Formula & Symmetry & Method & Result \\
\hline
Bi6CdNb3O18 & P1 & r2SCAN meta-GGA & Bader volume averaged over Bi sites 18.7 Å³; Bader volume averaged over Cd sites 15.3 Å³; Bader volume averaged over Nb sites 9.5 Å³; Bader volume averaged over O sites 13.7 Å³ \\
SnGe2Te2Se & Cmc2_1 & r²SCAN+rVV10 & Bader volume averaged over Sn sites 32.8 Å³; Bader volume averaged over Ge sites 25.2 Å³; Bader volume averaged over Te sites 41.8 Å³; Bader volume averaged over Se sites 33.2 Å³ \\
LaFeC2 & P4_1 & r2SCAN meta-GGA & Bader volume averaged over La sites 19.6 Å³; Bader volume averaged over Fe sites 13.2 Å³; Bader volume averaged over C sites 11.5 Å³ \\
Ba6PtAg3 & P2_1/c & r2SCAN meta-GGA & Bader volume averaged over Ba sites 37.9 Å³; Bader volume averaged over Pt sites 44.1 Å³; Bader volume averaged over Ag sites 51.8 Å³ \\